First-principles data

PBEsol run on indium lithium strontium phosphide In2Li2SrP2 (R-3m, #166) finished: density of electronic states g(E) within roughly 0.2 eV on either side of the Fermi level = 0.161 states/eV per atom